Simulation summary

crystal & symmetry & system & theory & remark & result & experimental value \\
\hline
BrClF$_{2}$Rb$_{4}$ & P4/m & - & GGA-PBE & - & bulk modulus B 14 GPa & - \\
brucite H$_{2}$MgO$_{2}$ & - & - & SCAN & - & computed min. direct gap 5.374 eV & - \\
Ag$_{3}$Li$_{3}$Sn$_{2}$ & Pmmm & - & PET-OMAD-S (machine-learned potential) & - & Voigt–Reuss–Hill shear modulus 20.10 GPa; E$_{VRH}$ 52.20 GPa; Poisson's ratio from the Hill-averaged bulk and shear moduli 0.299 & - \\
AlCl3 & C2/m & atomically thin sheet, 1 layer & r2SCAN+D3(BJ) & - & computed band gap E$_{g}$ 6.31 eV & - \\
hexagonal lanthanum oxide & P$\bar{3}$m1 & - & GGA-PBEsol & - & computed band gap E$_{g}$ 3.77 eV & band gap = 5.4 eV \\
MgGeN$_{2}$ (magnesium germanium nitride) & P3m1 & (11$\bar{2}$0) slab, 8.0 Å thick film & revPBE+D3(BJ) & doubtful: it includes the strain energy of another functional's geometry & surface energy σ 1.70 J m⁻² & - \\
Sc2Ge2S5 & - & Br substituting for S (next to 3 Sc) in a sheet, 1 in 20 & GGA-PBEsol & doubtful & E$_{vac}$ − E$_{F}$ 4.66 eV & - \\
C$_{7}$Ge & P$\bar{4}$3m & neutral point defect V$_\text{C}$ (next to 3 C and 1 Ge), 64-atom supercell & mBJ & - & total magnetic moment per cell 2 μ_B; largest atomic spin magnetic moment 0.193 μ_B & - \\
CsPbBr$_{3}$ (cesium lead bromide) & Pnma & - & revPBE & - & computed band gap E$_{g}$ 2.82 eV & - \\
BiSbSeTe$_{2}$ & Pm & - & LDA & - & Voigt–Reuss–Hill shear modulus 23.97 GPa; E$_{VRH}$ 59.60 GPa; Poisson's ratio from the Hill-averaged bulk and shear moduli 0.243 & - \\
AuIn$_{2}$ & Fm$\bar{3}$m & - & r²SCAN & doubtful & average DOS within approximately ±0.4 eV of the Fermi level 0.299 states/eV per atom & - \\
SSeZr & P3m1 & sheet, 3-layer slab & PET-OMAD-S+D3(BJ) (machine-learned potential) & - & cleavage energy E$_{cl}$ 0.76 J m⁻² & - \\
bcc iron(001) surface & - & 15.6 Å thick film & r2SCAN+rVV10 & - & net spin moment 2.73 Bohr magnetons per atom & - \\
LaO$_{6}$RuSr$_{2}$ & R$\bar{3}$ & point defect Hf$_\text{La}$, site fraction 1/4 & GGA-PBE & not the ground state & largest atomic spin magnetic moment 1.939 μ_B & - \\
CuPtSn$_{2}$(010) surface & Pnnm & 7.0 Å thick film & GGA-PBE & doubtful: it includes the strain energy of another functional's geometry & surface energy σ 0.95 J m⁻² & - \\
ordered Mg$_{0.5}$Zn$_{0.5}$O(010) surface & Pmc2$_{1}$ & 11.2 Å thick film & GGA-PBEsol & - & surface energy σ 1.30 J m⁻² & - \\